Simulation summary

hydroxyl-terminated monoclinic HfO2(-111) with 2.3 terminal and 2.3 bridged OH per nm², loss peak (mostly the O-H stretch of hydrogen-bonded OH bonded to two Hf; the higher in wavenumber of 2 such) in the infrared difference spectrum (after less before, reacting groups only, field normal to the surface, 20 cm-1 line width) of the step O-H* + O-MoO2Cl* → (O)2MoO2* + HCl (earlier: MoO2Cl2 binds at O-H and loses Cl as HCl), 1.3 nm² surface cell by r2SCAN+rVV10 (remark: such values missed their lab check in r2SCAN+rVV10; other bonds also changed, which the equation doesn't show; the product may have lower forms) -> vibrational frequency in the harmonic approximation 3670 1/cm